Calculations on tetragonal Ta2Si3C4Ge (I-4m2, No. 119) with GGA-PBEsol yield a lowest optical-branch frequency at the BZ center (negative for an imaginary mode) of 53.44 1/cm.
With GGA-PBEsol, we obtain for tetragonal Al6GaBN8 (P-4m2, No. 115) (-1% isotropic strain within the (001) plane) a lowest optical-branch frequency at the BZ center (negative for an imaginary mode) of 191.2 1/cm, a directionally averaged lattice thermal conductivity κ_L at 300 K of 68.36 W/mK, a lattice thermal conductivity perpendicular to the c axis at 300 K of 69.14 W/mK, a c-axis lattice thermal conductivity at 300 K of 66.79 W/mK and an average lattice thermal conductivity of the isotopically pure crystal at 300 K of 70.44 W/mK.
With DFT-LDA, we obtain for trigonal SiGe4C (P3m1, No. 156) a lowest optical-branch frequency at the BZ center (negative for an imaginary mode) of 67.95 1/cm.
With MACE-MPA-0 (machine-learned potential), we obtain for tetragonal TlZnSr4 (P4/mmm, No. 123) a lowest optical-branch frequency at the BZ center (negative for an imaginary mode) of 32.13 1/cm.
With HSE, we obtain for B1 ScN (uniaxial strain ε = +1.5% along [111]) a lowest optical-branch frequency at the BZ center (negative for an imaginary mode) of 299.5 1/cm.
With GGA-PBEsol, we obtain for tetragonal CuScOSe (P4/nmm, No. 129) a lowest optical-branch frequency at the BZ center (negative for an imaginary mode) of 59.36 1/cm, an ε_∞ (isotropic average) of 10.15, a directionally averaged lattice thermal conductivity κ_L at 300 K of 2.818 W/mK, a lattice thermal conductivity perpendicular to the c axis at 300 K of 3.711 W/mK, a c-axis lattice thermal conductivity at 300 K of 1.032 W/mK and an average lattice thermal conductivity of the isotopically pure crystal at 300 K of 2.826 W/mK.
With r2SCAN+rVV10, we obtain for rhombohedral Bi2SrS4 (R-3m, No. 166) a lowest optical-branch frequency at the BZ center (negative for an imaginary mode) of 29.56 1/cm.
With SevenNet-l3i5 (machine-learned potential), we obtain for orthorhombic Ti3VC2Si2 (Pmm2, No. 25) a lowest optical-branch frequency at the BZ center (negative for an imaginary mode) of 109.9 1/cm.
With PET-OMAD-S (machine-learned potential), we obtain for Pb7CdTe8 (Pmmm) a lowest optical-branch frequency at the BZ center (negative for an imaginary mode) of -34.63 1/cm.
With HSE, we obtain for ε-FeSi (P2_13, No. 198) a lowest optical-branch frequency at the BZ center (negative for an imaginary mode) of 256.2 1/cm.
Calculations on cubic Fe2MnSi (Fm-3m, No. 225) with MACE-MPA-0 (machine-learned potential) yield a lowest optical-branch frequency at the BZ center (negative for an imaginary mode) of 198.4 1/cm.
With HSE, we obtain for orthorhombic CrB4 (Immm, No. 71) (+0.8% isotropic strain within the (001) plane) a lowest optical-branch frequency at the BZ center (negative for an imaginary mode) of 360.5 1/cm.